When H4NF (space group P63mc) (+0.5% biaxial strain in the (0001) plane) is calculated with PBEsol, the electron band mass is 0.55 mₑ.
When tetragonal ZnFeTe<sub>2</sub> (space group P-4m2) is calculated with WC (remark: doubtful), the electronic density of states near the Fermi level (within about 0.4 eV) is 0.686 states/eV per atom.
We ran r2SCAN on a two-dimensional crystal of BiAgPCl (-1% biaxial strain in its plane) and found that its average nearest-neighbour interatomic distance is 2.624 Å, its vertical distance between the top and bottom atoms is 4.525 Å, its minimum first-shell distance around Bi is 2.699 Å and its distance from bismuth to the furthest atom in its first coordination sphere is 2.699 Å.
When hexagonal Ti<sub>3</sub>B<sub>2</sub>Si (space group P6<sub>3</sub>/mmc) (+1.6% biaxial strain in the (0001) plane) is calculated with PBE, the electronic density of states near the Fermi level (within about 0.4 eV) is 0.612 states/eV per atom, the strain-induced change in total energy is 3.946 meV/atom and the half-trace of the in-plane stress tensor (compression negative) is 3.351 GPa.
When TaNbO5 (space group Pm) is calculated with PBEsol (remark: doubtful), the electron band mass is 0.56 mₑ.
We ran LDA on tetragonal Ru<sub>2</sub>Sr<sub>3</sub>O<sub>5</sub>Br<sub>2</sub> (space group I4/mmm) (remark: doubtful: it includes the strain energy of another functional's geometry) and found that its E<sub>form</sub> is -2.1 eV per atom.
We ran HSE06@PBE on trigonal Ag<sub>3</sub>CsO<sub>2</sub> (space group P-3m1) (+1.6% biaxial strain in the (0001) plane) and found that its computed energy band gap is 2.6 eV.
When cubic tricobalt tetroxide (space group Fd-3m) (-2.25% biaxial strain in the (111) plane, other dimensions held) is calculated with PBEsol (remark: not the ground state; doubtful), the strain-induced change in total energy is 16.86 meV/atom.
We ran SevenNet-0 (machine-learned potential) on orthorhombic ordered InSe<sub>0.5</sub>S<sub>0.5</sub> (space group Pmn2<sub>1</sub>) and found that its V/N is 27 Å³ per atom.
We ran SevenNet-l3i5 (machine-learned potential) on L12 Zn<sub>3</sub>Nb and found that its aggregate compressional wave velocity V<sub>P</sub> is 4.867 km/s, its polycrystalline shear wave velocity is 2.322 km/s and its Debye characteristic temperature from elastic data is 312.5 K.
When tetragonal Co<sub>4</sub>PdSi<sub>10</sub> (space group I4/mmm) is calculated with PBE, the V/N is 13 Å³ per atom.
We ran PW91 on monoclinic PbGe<sub>3</sub>Si<sub>2</sub>N<sub>8</sub> (space group Pm) (-3.6% uniaxial strain along [010]) and found that its electron band mass is 0.36 mₑ.
When monoclinic In<sub>2</sub>CdMg<sub>2</sub>SiO<sub>8</sub> (space group Cm) is calculated with r2SCAN (remark: doubtful), the harmonic mean of the directional hole effective masses is 2.364 mₑ.
We ran rev-vdW-DF2 on tetragonal FeCdO<sub>2</sub> (space group P4/mmm) (remark: without LO-TO splitting) and found that its highest Γ-point phonon frequency is 561 1/cm.
When trigonal NiRuCoSi<sub>6</sub> (space group P3m1) is calculated with r2SCAN, the electronic density of states near the Fermi level (within about 0.2 eV) is 0.314 states/eV per atom.
When LiInSn2O6 (space group Pmm2) is calculated with PBEsol (remark: doubtful), the harmonic mean of the directional hole effective masses is 3.211 mₑ.